First-principles data

## Cd3S2Se3Zn2(11-20) (#160), 8.2-Å-thick slab
Stillinger-Weber (force field) results
surface energy: 0.86 J/m²

## BaGaGePbPt (#39)
HSE06 hybrid DFT results
energy of formation: -0.65 eV per atom